First-principles data

β-Si3N4 (space group P63/m), Ge on Si's site next to a vacancy of N, in its lowest form at each charge by HSE06 hybrid DFT (remark: the supercell may bias an open shell's anisotropy; its two charges lie on unlike sites or axes; it may have changed its form; a charge isn't stable at this strain; not checked against measurements) -> (0/-1) charge transition level above the VBM at +2% biaxial strain in the (001) plane 3.017 eV
4H-carborundum, phosphorus-beryllium pair (P_C–Be_Si), energetically preferred configuration in each charge state by HSE06 hybrid DFT (remark: the spin is unsure; it may have changed its form; a charge isn't stable at this strain; not checked against measurements) -> (+1/0) charge transition level above the VBM at +2% biaxial strain in the (001) plane -0.032 eV